Zr2Ni2Ag [P4/mbm] / DFT (r2SCAN) / ΔHf -0.36 eV per atom